DFT results

monoclinic Hf1 Pt1 S2 Te4 Zr1 in Cm, no. 8 was studied in vdW-DF-cx (remark: doubtful: it includes the strain energy of another functional's geometry), where its mixing energy relative to HfZrPtS₆ and HfZrPtTe₆ in the Cm structure equals 103.1 meV per atom.